{"formula": "cubic yttrium palladium sulfide (YPd3S4)", "sg": "Pm-3n", "xc": "r2SCAN", "vibrational free energy (50 K) [meV/atom]": 36, "vibrational free energy (100 K) [meV/atom]": 32, "vibrational free energy (200 K) [meV/atom]": 14, "vibrational free energy (298 K) [meV/atom]": -14, "vibrational free energy (600 K) [meV/atom]": -142, "vibrational free energy (1000 K) [meV/atom]": -371}
{"formula": "monoclinic Ag2Al2Te3Se", "sg": "C2", "xc": "r²SCAN+rVV10", "vibrational free energy (50 K) [meV/atom]": 26, "vibrational free energy (100 K) [meV/atom]": 19, "vibrational free energy (200 K) [meV/atom]": -7, "vibrational free energy (298 K) [meV/atom]": -44, "vibrational free energy (600 K) [meV/atom]": -200, "vibrational free energy (1000 K) [meV/atom]": -468}
{"formula": "orthorhombic calcium indium aluminum sulfide (CaInAlS4)", "sg": "Cmcm", "xc": "r2SCAN", "vibrational free energy (50 K) [meV/atom]": 41, "vibrational free energy (100 K) [meV/atom]": 38, "vibrational free energy (200 K) [meV/atom]": 22, "vibrational free energy (298 K) [meV/atom]": -4, "vibrational free energy (600 K) [meV/atom]": -124, "vibrational free energy (1000 K) [meV/atom]": -341}
{"formula": "SrCaCo(PO4)2", "sg": "P-1", "xc": "r²SCAN+U", "vibrational free energy (50 K) [meV/atom]": 83, "vibrational free energy (100 K) [meV/atom]": 81, "vibrational free energy (200 K) [meV/atom]": 72, "vibrational free energy (298 K) [meV/atom]": 56, "vibrational free energy (600 K) [meV/atom]": -25, "vibrational free energy (1000 K) [meV/atom]": -185}
{"formula": "tetragonal silver copper vanadium selenide (AgCu2VSe4)", "sg": "P-42m", "xc": "r2SCAN", "vibrational free energy (50 K) [meV/atom]": 30, "vibrational free energy (100 K) [meV/atom]": 25, "vibrational free energy (200 K) [meV/atom]": 3, "vibrational free energy (298 K) [meV/atom]": -29, "vibrational free energy (600 K) [meV/atom]": -171, "vibrational free energy (1000 K) [meV/atom]": -419}
{"formula": "orthorhombic Sc(TeO3)F", "sg": "Pnna", "xc": "r2SCAN", "vibrational free energy (50 K) [meV/atom]": 62, "vibrational free energy (100 K) [meV/atom]": 60, "vibrational free energy (200 K) [meV/atom]": 49, "vibrational free energy (298 K) [meV/atom]": 30, "vibrational free energy (600 K) [meV/atom]": -63, "vibrational free energy (1000 K) [meV/atom]": -244}
{"formula": "hexagonal BaIr2In9 intermetallic", "sg": "P6/mmm", "xc": "r2SCAN", "vibrational free energy (50 K) [meV/atom]": 18, "vibrational free energy (100 K) [meV/atom]": 10, "vibrational free energy (200 K) [meV/atom]": -20, "vibrational free energy (298 K) [meV/atom]": -62, "vibrational free energy (600 K) [meV/atom]": -235, "vibrational free energy (1000 K) [meV/atom]": -525}
{"formula": "triclinic zinc vanadium oxide (Zn2V3O8)", "sg": "P1", "xc": "r²SCAN+U", "vibrational free energy (50 K) [meV/atom]": 71, "vibrational free energy (100 K) [meV/atom]": 70, "vibrational free energy (200 K) [meV/atom]": 62, "vibrational free energy (298 K) [meV/atom]": 47, "vibrational free energy (600 K) [meV/atom]": -33, "vibrational free energy (1000 K) [meV/atom]": -195}
{"formula": "rhombohedral NiCr2GeO6", "sg": "R3", "xc": "r²SCAN+U", "vibrational free energy (50 K) [meV/atom]": 77, "vibrational free energy (100 K) [meV/atom]": 77, "vibrational free energy (200 K) [meV/atom]": 72, "vibrational free energy (298 K) [meV/atom]": 60, "vibrational free energy (600 K) [meV/atom]": -9, "vibrational free energy (1000 K) [meV/atom]": -155}
{"formula": "alpha-ruthenium tetraphosphide", "xc": "r2SCAN", "vibrational free energy (50 K) [meV/atom]": 61, "vibrational free energy (100 K) [meV/atom]": 60, "vibrational free energy (200 K) [meV/atom]": 52, "vibrational free energy (298 K) [meV/atom]": 37, "vibrational free energy (600 K) [meV/atom]": -47, "vibrational free energy (1000 K) [meV/atom]": -215}
{"formula": "orthorhombic lanthanum disulphide (LaS2)", "sg": "Pnma", "xc": "r2SCAN", "vibrational free energy (50 K) [meV/atom]": 34, "vibrational free energy (100 K) [meV/atom]": 31, "vibrational free energy (200 K) [meV/atom]": 14, "vibrational free energy (298 K) [meV/atom]": -14, "vibrational free energy (600 K) [meV/atom]": -142, "vibrational free energy (1000 K) [meV/atom]": -370}
{"formula": "La2MgO2Se2", "sg": "P-4m2", "xc": "r2SCAN", "vibrational free energy (50 K) [meV/atom]": 40, "vibrational free energy (100 K) [meV/atom]": 36, "vibrational free energy (200 K) [meV/atom]": 19, "vibrational free energy (298 K) [meV/atom]": -7, "vibrational free energy (600 K) [meV/atom]": -130, "vibrational free energy (1000 K) [meV/atom]": -352}
{"formula": "monoclinic Au2SbS2", "sg": "C2/m", "xc": "r²SCAN+rVV10", "vibrational free energy (50 K) [meV/atom]": 28, "vibrational free energy (100 K) [meV/atom]": 20, "vibrational free energy (200 K) [meV/atom]": -8, "vibrational free energy (298 K) [meV/atom]": -46, "vibrational free energy (600 K) [meV/atom]": -205, "vibrational free energy (1000 K) [meV/atom]": -476}
{"formula": "trigonal lead cadmium iodide (Pb2CdI6)", "sg": "P-31m", "xc": "r²SCAN+rVV10", "vibrational free energy (50 K) [meV/atom]": 10, "vibrational free energy (100 K) [meV/atom]": -2, "vibrational free energy (200 K) [meV/atom]": -42, "vibrational free energy (298 K) [meV/atom]": -94, "vibrational free energy (600 K) [meV/atom]": -298, "vibrational free energy (1000 K) [meV/atom]": -628}
{"formula": "cubic MnPd7 intermetallic", "sg": "Fm-3m", "xc": "r2SCAN", "vibrational free energy (50 K) [meV/atom]": 27, "vibrational free energy (100 K) [meV/atom]": 22, "vibrational free energy (200 K) [meV/atom]": 2, "vibrational free energy (298 K) [meV/atom]": -30, "vibrational free energy (600 K) [meV/atom]": -172, "vibrational free energy (1000 K) [meV/atom]": -419}
{"formula": "orthorhombic zirconium tin oxide (ZrSnO4)", "sg": "Cmmm", "xc": "r2SCAN", "vibrational free energy (50 K) [meV/atom]": 68, "vibrational free energy (100 K) [meV/atom]": 67, "vibrational free energy (200 K) [meV/atom]": 59, "vibrational free energy (298 K) [meV/atom]": 44, "vibrational free energy (600 K) [meV/atom]": -38, "vibrational free energy (1000 K) [meV/atom]": -202}
{"formula": "hexagonal lithium tantalum oxide (LiTaO2)", "sg": "P6_3/mmc", "xc": "r2SCAN", "vibrational free energy (50 K) [meV/atom]": 70, "vibrational free energy (100 K) [meV/atom]": 69, "vibrational free energy (200 K) [meV/atom]": 63, "vibrational free energy (298 K) [meV/atom]": 50, "vibrational free energy (600 K) [meV/atom]": -24, "vibrational free energy (1000 K) [meV/atom]": -179}
{"formula": "monoclinic radium nitride (RaN2)", "sg": "C2/c", "xc": "r2SCAN", "vibrational free energy (50 K) [meV/atom]": 61, "vibrational free energy (100 K) [meV/atom]": 57, "vibrational free energy (200 K) [meV/atom]": 40, "vibrational free energy (298 K) [meV/atom]": 14, "vibrational free energy (600 K) [meV/atom]": -104, "vibrational free energy (1000 K) [meV/atom]": -315}
{"formula": "monoclinic barium magnesium gallium phosphide (Ba2MgGa2P4)", "sg": "C2/m", "xc": "r2SCAN", "vibrational free energy (50 K) [meV/atom]": 32, "vibrational free energy (100 K) [meV/atom]": 28, "vibrational free energy (200 K) [meV/atom]": 9, "vibrational free energy (298 K) [meV/atom]": -21, "vibrational free energy (600 K) [meV/atom]": -156, "vibrational free energy (1000 K) [meV/atom]": -394}
{"formula": "orthorhombic Ni4B3", "xc": "r2SCAN", "vibrational free energy (50 K) [meV/atom]": 66, "vibrational free energy (100 K) [meV/atom]": 65, "vibrational free energy (200 K) [meV/atom]": 56, "vibrational free energy (298 K) [meV/atom]": 41, "vibrational free energy (600 K) [meV/atom]": -43, "vibrational free energy (1000 K) [meV/atom]": -210}
{"formula": "Cd2TeSe", "sg": "P3m1", "xc": "r²SCAN+rVV10", "vibrational free energy (50 K) [meV/atom]": 18, "vibrational free energy (100 K) [meV/atom]": 10, "vibrational free energy (200 K) [meV/atom]": -20, "vibrational free energy (298 K) [meV/atom]": -63, "vibrational free energy (600 K) [meV/atom]": -236, "vibrational free energy (1000 K) [meV/atom]": -527}
{"formula": "monoclinic GeNb2O6", "sg": "Cc", "xc": "r2SCAN", "vibrational free energy (50 K) [meV/atom]": 66, "vibrational free energy (100 K) [meV/atom]": 65, "vibrational free energy (200 K) [meV/atom]": 56, "vibrational free energy (298 K) [meV/atom]": 39, "vibrational free energy (600 K) [meV/atom]": -47, "vibrational free energy (1000 K) [meV/atom]": -217}
{"formula": "hexagonal Ba4OI6", "sg": "P6_3mc", "xc": "r²SCAN+rVV10", "vibrational free energy (50 K) [meV/atom]": 15, "vibrational free energy (100 K) [meV/atom]": 6, "vibrational free energy (200 K) [meV/atom]": -29, "vibrational free energy (298 K) [meV/atom]": -75, "vibrational free energy (600 K) [meV/atom]": -260, "vibrational free energy (1000 K) [meV/atom]": -566}
{"formula": "monoclinic C2H6ClCuSe", "sg": "P2_1/c", "xc": "r²SCAN+rVV10", "vibrational free energy (50 K) [meV/atom]": 192, "vibrational free energy (100 K) [meV/atom]": 190, "vibrational free energy (200 K) [meV/atom]": 180, "vibrational free energy (298 K) [meV/atom]": 164, "vibrational free energy (600 K) [meV/atom]": 92, "vibrational free energy (1000 K) [meV/atom]": -43}
{"formula": "monoclinic silver chromium hafnium sulfide (AgCrHfS4)", "sg": "Cm", "xc": "r2SCAN", "vibrational free energy (50 K) [meV/atom]": 36, "vibrational free energy (100 K) [meV/atom]": 32, "vibrational free energy (200 K) [meV/atom]": 14, "vibrational free energy (298 K) [meV/atom]": -15, "vibrational free energy (600 K) [meV/atom]": -144, "vibrational free energy (1000 K) [meV/atom]": -374}
{"formula": "trigonal francium technetium fluoride (Fr2TcF6)", "sg": "P-3m1", "xc": "r2SCAN", "vibrational free energy (50 K) [meV/atom]": 40, "vibrational free energy (100 K) [meV/atom]": 34, "vibrational free energy (200 K) [meV/atom]": 12, "vibrational free energy (298 K) [meV/atom]": -19, "vibrational free energy (600 K) [meV/atom]": -156, "vibrational free energy (1000 K) [meV/atom]": -395}
{"formula": "monoclinic rubidium thorium oxide (Rb4ThO4)", "sg": "C2/m", "xc": "r2SCAN", "vibrational free energy (50 K) [meV/atom]": 33, "vibrational free energy (100 K) [meV/atom]": 29, "vibrational free energy (200 K) [meV/atom]": 8, "vibrational free energy (298 K) [meV/atom]": -23, "vibrational free energy (600 K) [meV/atom]": -161, "vibrational free energy (1000 K) [meV/atom]": -402}
{"formula": "orthorhombic Y4TiSi2O9F6", "sg": "Cmcm", "xc": "r2SCAN", "vibrational free energy (50 K) [meV/atom]": 71, "vibrational free energy (100 K) [meV/atom]": 69, "vibrational free energy (200 K) [meV/atom]": 61, "vibrational free energy (298 K) [meV/atom]": 46, "vibrational free energy (600 K) [meV/atom]": -38, "vibrational free energy (1000 K) [meV/atom]": -202}
{"formula": "tetragonal BaYCuCoO5", "sg": "P4mm", "xc": "r²SCAN+U", "vibrational free energy (50 K) [meV/atom]": 55, "vibrational free energy (100 K) [meV/atom]": 53, "vibrational free energy (200 K) [meV/atom]": 42, "vibrational free energy (298 K) [meV/atom]": 22, "vibrational free energy (600 K) [meV/atom]": -75, "vibrational free energy (1000 K) [meV/atom]": -262}
{"formula": "Na2Er2O(BO3)2", "sg": "P21/c", "xc": "r2SCAN", "vibrational free energy (50 K) [meV/atom]": 83, "vibrational free energy (100 K) [meV/atom]": 81, "vibrational free energy (200 K) [meV/atom]": 72, "vibrational free energy (298 K) [meV/atom]": 55, "vibrational free energy (600 K) [meV/atom]": -28, "vibrational free energy (1000 K) [meV/atom]": -191}
{"formula": "tetragonal chromium rhenium oxide (Cr2ReO6)", "sg": "P4_2/mnm", "xc": "r²SCAN+U", "vibrational free energy (50 K) [meV/atom]": 79, "vibrational free energy (100 K) [meV/atom]": 78, "vibrational free energy (200 K) [meV/atom]": 73, "vibrational free energy (298 K) [meV/atom]": 61, "vibrational free energy (600 K) [meV/atom]": -8, "vibrational free energy (1000 K) [meV/atom]": -154}
{"formula": "rhombohedral cesium lutetium chloride (Cs3Lu2Cl9)", "sg": "R-3c", "xc": "r²SCAN+rVV10", "vibrational free energy (50 K) [meV/atom]": 22, "vibrational free energy (100 K) [meV/atom]": 15, "vibrational free energy (200 K) [meV/atom]": -13, "vibrational free energy (298 K) [meV/atom]": -52, "vibrational free energy (600 K) [meV/atom]": -217, "vibrational free energy (1000 K) [meV/atom]": -494}